crystal  symmetry  theory  density [g/cm3]  energy above the convex hull of competing phases [meV/atom]  cohesive energy (E_coh) [eV atom⁻¹]
ScBiCa2O6  No. 14  r2SCAN  5.56  -25  5.44